At the PBEsol level, In2HfSiO7 (Cm, monoclinic) shows a bulk modulus of 124 GPa.
According to LDA, the WAlO4 (010) surface (Cmmm, orthorhombic) (6.6 Å slab) (remark: doubtful: it includes the strain energy of another functional's geometry) has a surface energy of 1.20 J/m².
According to HSEsol, a (10-10) film of Ba7Sr4Ca (about 12 Å thick (on the ordered crystal's own axes), with Rb for the outermost Ba) has a work function of 2.23 eV.
At the r2SCAN level, the SrAuIn (010) surface (Pnma, orthorhombic) (4.7 Å slab) shows a density of states within about 0.2 eV of the Fermi level of 0.625 states/eV per atom.
At the TM level, Nb4N3 (Fmmm, orthorhombic) shows a density of states within about 0.4 eV of the Fermi level of 0.399 states/eV per atom.
At the r2SCAN level, the (100) surface of NaMg2AlSe4 (I-42m) (15.7 Å film) shows an electron affinity of 3.70 eV.
At the HSE06 level, the (11-20) surface of FrK2H3 (P-3m1) (6.2 Å film) shows a distance between the film's outermost nuclei of 4.702 Å and a shortest distance between two atoms of 2.754 Å.
At the PET-OMAD-S (machine-learned potential) level, La7YHf6 (Amm2, orthorhombic) shows a volume of 27.5 Å³ per atom.
At the r2SCAN level, Np2Ni2In (P4/mbm) (remark: not the ground state) shows a density of states within about 0.4 eV of the Fermi level of 1.218 states/eV per atom, a spin polarisation near the Fermi level of 49.07 % and a largest spin moment on one atom of 3.582 μB.
At the HSE06 level, As incorporated on the Si sublattice (site 1 of 3) in ZrTi2Pt3Si3 (P3m1, trigonal) (1 out of 12) shows a calculated widest gap near the Fermi level of 1.637 eV and a calculated gap between filled and empty levels of 0.000 eV.
According to r²SCAN-L, Ir4Mg3Si (Fmmm) has a density of states within about 0.4 eV of the Fermi level of 0.353 states/eV per atom.
According to PBEsol+U, dicalcium manganate (Pbam, orthorhombic) has a largest spin moment on one atom of 3.194 μB. As measured, Ca2MnO4 (K2NiF4 type) has an ordered moment of 2 μB (for Mn, neutron diffraction).
According to AM05, a (10-10) surface slab of Sc2FeCo3 (~8 Å thick, indexed on the ordered crystal's axes, outermost Sc replaced by Nb) has a net magnetic moment of 0.39 μB per atom.
At the LDA level, Ag incorporated on the Ru sublattice in YRu2Ga2C (P4/mmm, tetragonal) (1 out of 8) (remark: doubtful: it includes the strain energy of another functional's geometry) shows a substitution energy of 2.53 eV.
According to r2SCAN, NaFeH3 (P6_3/mmc, hexagonal) (remark: doubtful: it includes the strain energy of another functional's geometry) has a formation energy of -0.07 eV per atom.
At the HSE06 level, the neutral Ga self-interstitial in InGaB2P4 (Amm2, orthorhombic) (32-site supercell, all Δμ = 0 relative to the elemental phases) (remark: doubtful: it includes the strain energy of another functional's geometry) shows a formation energy of 3.35 eV.
According to HSE06, the BaIn2Te4 (100) surface (I422, tetragonal) (16.9 Å slab) has a mean distance to the nearest neighbour of 2.919 Å, a distance between the film's outermost nuclei of 16.15 Å and a shortest distance between two atoms of 2.796 Å.
At the PBEsol level, Fe substituting for Co in MgLa4Co (F-43m) (1 in 4) shows a density of states within about 0.4 eV of the Fermi level of 1.134 states/eV per atom.
According to r2SCAN, Au substituting for Pd in RuPdP (F-43m) (1 in 8) has a density of states within about 0.4 eV of the Fermi level of 0.390 states/eV per atom.
At the SOGGA level, the (11-20) surface of KPtF6 (R-3m) (11.4 Å film) shows a work function of 8.03 eV.
At the optB88-vdW level, Au incorporated on the Pt sublattice in skutterudite ThPt4Ge12 (1 out of 8) shows a density of states within about 0.4 eV of the Fermi level of 0.423 states/eV per atom.
According to revTPSS, a neutral Se vacancy (site 3 of 4) in Sn2PtS2Se4 (P3m1) (63-atom cell, from the pure elements) (remark: doubtful: it includes the strain energy of another functional's geometry) has a formation energy of 2.22 eV.
According to PBEsol+DMFT, a neutral As-on-Co antisite (12-fold site) in CrCo5As (P4/mmm) (28-atom cell) has a largest lasting moment of a d shell in the paramagnet of 0.360 μB and a largest instantaneous moment of a d shell of 2.050 μB.
At the mBEEF level, the (101) surface of YNi2Cu4 (I4/mmm) (7.6 Å film) (remark: doubtful: it includes the strain energy of another functional's geometry) shows a surface energy of 1.61 J/m².